First-principles data

zinc zirconate (ZnZrO3) (R-3c, no. 167)
functional: r2SCAN shifted to the HSE06 gap
ordinary refractive index at 589 nm: 2.09
refractive index n in the crystallographic c direction at λ = 589 nm: 2.05

Pt3BaP (P4/nmm, no. 129)
functional: r2SCAN
Bader volume averaged over Ba sites: 21.4 Å3
Bader volume averaged over Pt sites: 20.7 Å3
Bader volume averaged over P sites: 14.1 Å3

La2Ru2Ge2C (C2/m)
functional: r2SCAN
single-crystal elastic constant C44: 70.5 GPa
single-crystal elastic constant C55: 31.1 GPa
single-crystal elastic constant C66: 50.4 GPa
single-crystal elastic constant C15: 3.0 GPa
single-crystal elastic constant C25: 8.7 GPa
single-crystal elastic constant C35: -21.1 GPa

RbBrF2 (P6_3/mmc, no. 194)
functional: r2SCAN
hull distance: 0.0 meV per atom
cohesion energy: 2.83 eV/atom
density: 3.13 g/cc

SnNaRbF6 (Pbcn, no. 60), 119Sn Mössbauer parameters
functional: r2SCAN
Sn isomer shift δ (vs. CaSnO3 or SnO2): -0.27 mm/s
Mössbauer quadrupole splitting of tin: -0.24 mm/s
EFG Vzz (Sn): 2.86 ×10²¹ V/m²
Sn quadrupolar asymmetry parameter ηQ: 0.33

ZnPt6Pd (P4/mmm, no. 123)
functional: r2SCAN
DOS at the Fermi level: 1.00 per eV per atom

Zr2ScYAs4 (P2/m, no. 10)
functional: r2SCAN
imaginary part of the interband dielectric function at 0.5 eV: 9.7
imaginary part of the interband dielectric function at 0.75 eV: 10
imaginary part of the interband dielectric function at 1 eV: 7.4
imaginary part of the interband dielectric function at 1.25 eV: 7.0
imaginary part of the interband dielectric function at 1.5 eV: 7.3
imaginary part of the interband dielectric function at 2 eV: 8.7

C13H13FO4 (P21)
functional: r2SCAN + SOC
valence-band spin splitting: 0.00 meV
conduction-electron spin splitting: 0.00 meV